At the HISS level, a Mn_Hf center in m-HfO2 (M_tot = 5 μ_B at q = +2, M_tot = 4 μ_B at q = +1) (remark: the spin is unsure) shows a ΔQ (+2/+1) of 3.54 amu^½ Å and a max. atomic displacement, +2/+1 of 0.18 angstrom.